DFT results

orthorhombic Ta₃VS₁₀ in No. 25, at 1 GPa by optB88-vdW → DOS within ~0.4 eV of EF 0.465 states/eV per atom
GeBiSbTe4 in C2/m, -2.4% biaxial strain in the (001) plane by RPBE (remark: doubtful: the average over energy may be far from the value at the Fermi level itself, and can even change the other way) → DOS within ~0.4 eV of EF 0.444 states/eV per atom
NiMn in Amm2 by rev-vdW-DF2 → DOS within ~0.4 eV of EF 1.291 states/eV per atom, max. atomic spin moment ms 2.158 Bohr magnetons
orthorhombic Sc₃Co₂Ge₃ in No. 63, +1% isotropic strain within the (001) plane by LAK → DOS within ~0.4 eV of EF 0.583 states/eV per atom
ZrWN2 in P-6, -2% biaxial strain in the (0001) plane by DFT-PBEsol → DOS within ~0.4 eV of EF 0.155 states/eV per atom, energy difference ΔE with respect to the unstrained lattice 18.41 meV per atom, average of the two in-plane principal stresses (tension taken as positive) -12.98 GPa
SrCoSeO2 in P4/mmm by DFT-PBEsol (remark: doubtful: the average over energy may be far from the value at the Fermi level itself, and can even change the other way) → DOS within ~0.4 eV of EF 0.786 states/eV per atom
cubic Mg₂VO₄ in No. 227, spins antiparallel between neighbouring (001) planes by PBEsol+U (remark: doubtful: the average over energy may be far from the value at the Fermi level itself, and can even change the other way) → DOS within ~0.4 eV of EF 0.376 states/eV per atom
trigonal Cd₄Hg₂S₃Se₃ in No. 164 by DFT-r2SCAN (remark: doubtful) → DOS within ~0.4 eV of EF 0.178 states/eV per atom